Calculated properties

O at an interstitial site in amorphous In-Ga-Zn oxide (In:Ga:Zn = 1:1:2 at. ratio), site forming a peroxide in charge state 0, one O bonded to Zn (2.01 Å) and In (2.17 Å), the other to Zn (1.97 Å) and In (2.29 Å) | r²SCAN (remark: a learned potential made the glass; not checked against measurements, and a related check on crystals missed; a single hole may be bound too weakly; one site in one model; includes a lasting rearrangement of the glass) | U_eff -0.20 eV
N_O in a-InGaZnO4 (cooling rate 270 K/ps), O site originally coordinated by two Ga at 1.83 and 1.99 Å and two In at 2.21 and 2.45 Å | HISS (remark: a learned potential made the glass; not checked against measurements, and a related check on crystals missed; a single hole may be bound too weakly; one site in one model; may include the glass's own relaxation) | U_eff 0.28 eV
C on Si's site near the interface of SiO2 on the polar faces of 4H-SiC, 6.4 Å into the 4H-SiC from interface 2, the C face, (000-1), of 4H-SiC against SiO2, at a site bonded to 4 C | r²SCAN (remark: one site in one model; the same calculation in HSE06 missed its lab check) | effective U for charge state 0 4.07 eV
N DB with three Ga back bonds near the Al2SiO5/(0001) GaN interface, at a depth of 1.2 Å in GaN, measured from interface 2 between its N face (000-1) and Al2SiO5 | TASK (remark: one site in one model; the same calculation in HSE06 failed its lab check on Si and SiC) | effective U for charge state 0 0.92 eV
O at an interstitial site in amorphous In-Ga-Zn oxide (In:Ga:Zn = 2:1:2 at. ratio), site forming a peroxide in charge state 0, one O bonded to Zn (2.00 Å) and In (2.14 Å), the other to Zn (1.93 Å) and In (2.27 Å) | HSE06 (remark: a learned potential made the glass; not checked against measurements, and a related check on crystals missed; a single hole may be bound too weakly; one site in one model) | U_eff -0.88 eV
N-doped amorphous In-Ga-O (one N_O, In:Ga = 3:1), O site, d(O–In) = 2.13, 2.21, 2.31, 2.64 Å in the pristine structure | DD-PBE0 (remark: a learned potential made the glass; not checked against measurements, and a related check on crystals missed; a single hole may be bound too weakly; one site in one model) | U_eff 0.59 eV
O-site N dopant in amorphous InGaZnO (In/Ga/Zn = 5/1/6), O site, original bond lengths 1.84 Å (Ga), 2.06 Å (In), 2.16 Å (In) | HSE06 (relaxed in HSE06) (remark: a learned potential made the glass; not checked against measurements, and a related check on crystals missed; one site in one model) | U_eff 0.38 eV
H_i near the interface of Al0.25Ga0.75As grown pseudomorphically on GaAs(001), 5.6 Å into the Al0.25Ga0.75As from interface 1, bonded to 1 As + 1 Ga at charge +1, bonded to 1 Al at charge -1 | r²SCAN (remark: one site in one model; the same calculation in HSE06 missed its lab check) | effective U for charge state 0 -0.86 eV
Al2O3/Al0.25Ga0.75N(0001) interface with a nearby oxygen vacancy, interface 2 between Al0.25Ga0.75N (N face, (000-1)) and amorphous Al2O3, 1.1 Å into the Al2O3, 3 Al nearest neighbours | HISS (remark: one site in one model; the defect moves or rebonds away from this site; the same calculation in HSE06 missed its lab check) | effective U for charge state 0 2.55 eV
O at an interstitial site in amorphous In-Ga-Zn oxide (In:Ga:Zn = 4:1:1 at. ratio), at a site where it rests at charge 0 as a peroxide ion, with O bonded to In at 2.12 Å, Ga at 2.18 Å, and O bonded to Zn at 1.97 Å, In at 2.12 Å | DD-PBE0 (remark: a learned potential made the glass; not checked against measurements, and a related check on crystals missed; a single hole may be bound too weakly; one site in one model; includes a lasting rearrangement of the glass; a lower form of another sort isn't counted) | U_eff -0.68 eV
SiO2 on Si(001), model 2, Si dangling bond (backed by three Si, a centre of the Pb family) near the interface, depth in Si = 1.1 Å, relative to interface 1 | HISS (remark: one site in one model; the same calculation in HSE06 failed its lab check) | effective U for charge state 0 1.32 eV
O at an interstitial site in amorphous In-Ga-Zn oxide (In:Ga:Zn = 2:1:3 at. ratio), site-averaged | HSE06 (relaxed in HSE06) (remark: a learned potential made the glass; not checked against measurements, and a related check on crystals missed) | U_eff -0.86 eV
amorphous indium zinc oxide (In:Zn = 1:2 in atomic ratio) with interstitial oxygen, at a site where it rests at charge 0 as a peroxide ion, with O bonded to Zn at 2.00 Å, Zn at 2.07 Å, In at 2.24 Å, and O bonded to In at 2.19 Å, In at 2.51 Å | DD-PBE0 (remark: a learned potential made the glass; not checked against measurements, and a related check on crystals missed; a single hole may be bound too weakly; one site in one model; a lower form of another sort isn't counted) | U_eff -1.48 eV
peroxide O-O dimer (self-trapped holes, defect charge +2) in amorphous Ga-Zn-O (5:1 Ga:Zn), on atoms within a few Å of an O site at the top of the valence band, originally bonded to Ga at 1.90 Å, Ga at 1.90 Å, Zn at 2.07 Å, Ga at 2.29 Å | HSE06 (relaxed in HSE06) (remark: a learned potential made the glass; not checked against measurements, and a related check on crystals missed; one site in one model) | U_eff -0.73 eV
vacant O site near the boundary between non-crystalline SiO2 and non-crystalline InGaZnO4, site in the amorphous InGaZnO4 film, 4.2 Å off interface 1, bonds to 1 gallium and 2 indium | HSE06 (remark: one site in one model; a nearby site is lower; a lower state of another sort isn't counted; not converged with the cell's size; a lower structure may be missing; this method missed its lab check) | effective U for charge state +1 -0.57 eV
self-trapped holes (a peroxide at charge +2) in amorphous In-Ga oxide (In:Ga = 1:1), on atoms within a few Å of an O site at the top of the valence band, originally bonded to Ga at 1.82 Å, Ga at 1.88 Å, In at 2.26 Å | HISS (remark: a learned potential made the glass; not checked against measurements, and a related check on crystals missed; a single hole may be bound too weakly; one site in one model) | U_eff -0.57 eV